## Pd2Zn (space group Pnma)
revPBE results
calculated band gap: 0.00 eV

## orthorhombic tridymite (O2Si) (space group C222_1), (110) surface plane, film thickness 4.4 Å
PBEsol results
IP: 8.38 eV
measured: O2Si (amorphous): ionisation energy = 9.4 eV

## ordered W0.5Mo0.5Si2 (space group P2), substitutional germanium on the silicon site (site 4 of 8), sublattice concentration 1/24
r²SCAN results
lattice constant a: 4.593 angstrom
unit-cell edge length b: 7.957 angstrom
length of lattice vector c: 6.604 angstrom
avg. dopant–NN distance (10 neighbors): 2.647 angstrom
ΔV_atom/V_atom: 0.540 %

## thenardite (Na2SO4) (space group Fddd)
r²SCAN results
formation energy: -1.97 eV atom⁻¹
measured: formation enthalpy = -2.0537 eV/atom (orthorhombic, 298 K)

## GeHfN8Si4 (space group Pm)
LDA results
calculated band gap: 2.89 eV

## trigonal Se, neutral monovacancy, referenced to the elemental phases, 27 atoms per supercell, biaxial ε∥ = +3% in (0001)
r2SCAN+D3(BJ)-ATM results
remark: doubtful: it includes the strain energy of another functional's geometry
defect formation enthalpy ΔHf: 1.47 eV

## Bi2SbAsSeTe5 (space group Pm), sheet, 1 layer
HSE06@PBE results
calculated min. direct gap: 1.155 eV

## Cu2O4Zn (space group Fddd), neutral fluorine interstitial, 28-atom host supercell
PBE results
maximum host-atom displacement Δr_max: 0.723 angstrom